r²SCAN+rVV10 gives Ru2TaIn [Fm-3m] a bulk modulus of 249 GPa.
r²SCAN+rVV10 predicts that Ge(SeO3)2 [P-3] has a density of 4.57 g/cm³, an energy above competing phases of 99 meV/atom and a cohesive energy of 4.03 eV/atom. In the lab, Ge(SeO3)2 (α, monoclinic, P21/c) shows a density of 4.336 g/cm³ (single crystal, X-ray density from lattice parameters).
DD-r²SCANH with spin-orbit coupling gives ilmenite-type NaNbO3 a computed band gap of 6.9 eV. As measured, NaNbO3 (Pbcm) has a band gap of 3.26 eV.
phonons alone in PBEsol, with the spins held in order, at 300 K gives LaNi4Pd8 [I4/mmm] a phonon-limited mean free path of electrons at 300 K of 20.3 nm and a phonon-limited resistivity at 300 K of 13.84 μΩ cm.
Boltzmann equation in the hybrid HSE06 predicts that ordered InAs0.25P0.75 [P-43m] (temperature: 300) has a mean lattice thermal conductivity at 300 K by the Boltzmann equation in HSE06 of 48.48 W/(m K), a lattice thermal conductivity in its worst direction at 300 K by the Boltzmann equation in HSE06 of 48.48 W/(m K), a ratio of the best direction's lattice thermal conductivity to the worst's at 300 K by the Boltzmann equation in HSE06 of 1.00, a mean width of the phonons, as a share of their frequency, at 300 K by the Boltzmann equation in HSE06 of 0.65 % and a share of the lattice thermal conductivity that is tunnelling between modes at 300 K by the Boltzmann equation in HSE06 of 0.35 %.
HSE06 with spin-orbit coupling where it matters, over all directions predicts that Al2Si7C7N2 [Pmn2_1] has a mean electron effective mass of 0.33 m_e.
r2SCAN meta-GGA gives Zn2SiO4 [I-42m] a static dielectric constant of 6. In experiments on Zn2SiO4 (willemite, R-3), the static permittivity is 6.6 (ceramic, millimetre-wave frequency).
r2SCAN meta-GGA gives MgSi2O5 [P-1] a bulk modulus of 55 GPa.